Computed values

At the LDA on r2SCAN+rVV10 geometries level, a free-standing (111) film of 5 cation layers cut from cubic (Fm-3m) ZrO2 (bare, held to its symmetry) (remark: not checked against measurements) shows a total energy of the corresponding bulk phase relative to the bulk m-phase (P21/c) of 94.9 meV per cation.
According to one-shot HSE06 on r2SCAN+rVV10 orbitals and geometries, a free-standing (100) film of 8 cation layers cut from tetragonal (P42/nmc) Hf0.5Zr0.5O2 (indexed on a 3.6 × 3.6 × 5.2 Å cell, Hf and Zr in alternate planes, with 3 × (O replaced by 2 F) on each face per 37 Å² cell) (remark: not checked against measurements) has a total energy of the corresponding bulk phase relative to the bulk m-phase (P21/c) of 125.5 meV per cation.